DFT results

When tetragonal W2RhAg (space group I4/mmm) is calculated with MACE-MPA-0 (machine-learned potential), the Hill shear modulus is 68.98 GPa, the Young's modulus (Voigt–Reuss–Hill average) is 190.6 GPa, the elastic constant C11 is 334.0 GPa, the elastic constant C12 is 314.1 GPa, the elastic constant C13 is 196.2 GPa and the elastic constant C33 is 345.8 GPa.
When rhombohedral In3Ga4Sb7 (space group R3m) is calculated with DFT-PBEsol, the Hill shear modulus is 24.23 GPa, the Young's modulus (Voigt–Reuss–Hill average) is 61.96 GPa, the elastic constant C11 is 81.04 GPa, the elastic constant C12 is 30.61 GPa, the elastic constant C13 is 26.47 GPa and the elastic constant C33 is 90.67 GPa.
We ran MACE-MPA-0 (machine-learned potential) on Ca5Bi2O2 (space group P4/mmm) and found that its Hill shear modulus is 28.65 GPa, its Young's modulus (Voigt–Reuss–Hill average) is 70.75 GPa, its elastic constant C11 is 68.06 GPa, its elastic constant C12 is 44.23 GPa, its elastic constant C13 is 22.44 GPa and its elastic constant C33 is 85.75 GPa.
We ran MACE-MPA-0 (machine-learned potential) on KCa2TaO5 (space group Immm) and found that its Hill shear modulus is 55.49 GPa, its Young's modulus (Voigt–Reuss–Hill average) is 142.4 GPa, its ν_H is 0.283, its polycrystalline longitudinal sound velocity is 6.229 km s⁻¹, its polycrystalline transverse sound velocity is 3.425 km s⁻¹ and its Debye characteristic temperature from elastic data is 462.6 K.
When tetragonal NbTiSi (space group I4/mmm) is calculated with PET-MAD-S 1.6 (machine-learned potential), the Hill shear modulus is 86.66 GPa, the Young's modulus (Voigt–Reuss–Hill average) is 220.3 GPa, the elastic constant C11 is 233.9 GPa, the elastic constant C12 is 128.1 GPa, the elastic constant C13 is 100.3 GPa and the elastic constant C33 is 326.8 GPa.
When Co4S3OCl4 (space group P3m1) is calculated with r²SCAN+rVV10, the Hill shear modulus is 24.69 GPa, the Young's modulus (Voigt–Reuss–Hill average) is 62.34 GPa, the elastic constant C11 is 178.7 GPa, the elastic constant C12 is 43.22 GPa and the elastic constant C13 is 13.89 GPa.
We ran DFT-PBEsol on monoclinic CdHg3Zn2Se6 (space group Cm) and found that its Hill shear modulus is 17.27 GPa, its Young's modulus (Voigt–Reuss–Hill average) is 46.86 GPa, its Γ-point frequency of the computational cell's topmost phonon branch is 214.4 cm^-1, its alloy formation enthalpy from the P3m1 parent compounds Hg2ZnSe3 and Cd2ZnSe3 is 1.412 meV/atom, its ν_H is 0.356 and its polycrystalline longitudinal sound velocity is 3.352 km s⁻¹.
When monoclinic aluminum orthoniobate (space group P2/c) is calculated with DFT (r2SCAN), the Hill shear modulus is 96.29 GPa, the Young's modulus (Voigt–Reuss–Hill average) is 252.2 GPa, the Γ-point frequency of the computational cell's topmost phonon branch is 849.0 cm^-1, the ν_H is 0.310, the polycrystalline longitudinal sound velocity is 8.293 km s⁻¹ and the polycrystalline transverse sound velocity is 4.354 km s⁻¹.